Simulation summary

Q: What does PBEsol give for Ag2 Ba1 S2 Se1 Sr1 in Cm?
A: The bulk elastic modulus is 49 GPa.

Q: What does r2SCAN+rVV10 give for W3SnSe4Te4 in Pmm2?
A: The electronic DOS in a window of about ±0.4 eV centered on the Fermi energy is 0.262 states/eV per atom.